Simulation summary

| Formula | Symmetry | System | Method | Remark | Formation energy [eV] |
|---|---|---|---|---|---|
| kalsilite (KAlSiO4) | P63 | neutral Al interstitial, 42-atom cell, from the pure elements | r²SCAN | doubtful: it includes the strain energy of another functional's geometry | 3.34 |
| Hf2CSn MAX phase | - | V_Hf (q = 0), 32-atom cell, from the pure elements | PBEsol | doubtful | 4.08 |